Calculated properties

With HSE, we obtain for a pair made of calcium on the aluminum site and calcium on the aluminum site (CaAl–CaAl) in AlN (charge -1, spin 1/2, about Cs symmetry, nucleus: Al with 4 N at 1.84 to 1.89 Å, 1.84 Å from the atom with the most spin, mean of 2 alike) (remark: the isotropic part lacks core polarization) an isotropic component of the aluminum-27 hyperfine interaction of -28.9 MHz and a ²⁷Al dipolar hyperfine coupling b (A_∥ = a_iso + 2b) of 0.96 MHz. With DD-PBE0 on HSE06 geometries, we obtain for a pair made of calcium on the aluminum site and silicon on the aluminum site (CaAl–SiAl) in α-Al2O3 (charge -1, spin 1/2, about C1 symmetry, nucleus: Al with 6 O at 1.83 to 2.02 Å, 3.43 Å from the atom with the most spin) (remark: this charge is never the stable one; the isotropic part lacks core polarization) an isotropic component of the aluminum-27 hyperfine interaction of 26.0 MHz and a ²⁷Al dipolar hyperfine coupling b (A_∥ = a_iso + 2b) of 1.50 MHz.